DFT results

Calculations on B6 Ta1 Ti2 [#166] with r2SCAN (remark: doubtful: it includes the strain energy of another functional's geometry) yield a formation energy of -0.99 eV per atom.
With r2SCAN, we obtain for Ag1 Ir2 Ti1 [#123] a formation energy of -0.31 eV per atom.
Calculations on Br3 Cu4 I1 [#215] with PET-OMAD-S (machine-learned potential) yield a formation energy of -0.29 eV per atom.
Calculations on Ta2RuPt [I4/mmm] with PBEsol yield a formation energy of -0.48 eV per atom.
Calculations on InAlSb2 [P-4m2] with LAK yield a formation energy of -0.28 eV per atom.
Calculations on In1 N2 Sc1 [#156] with LDA (remark: doubtful: it includes the strain energy of another functional's geometry) yield a formation energy of -1.08 eV per atom.
Calculations on C1 N2 V1 Zr2 [#156] with PET-OMAD-S (machine-learned potential) yield a formation energy of -1.39 eV per atom.
With PBEsol, we obtain for Cu1 Rh1 Ti2 [#99] a formation energy of -0.37 eV per atom.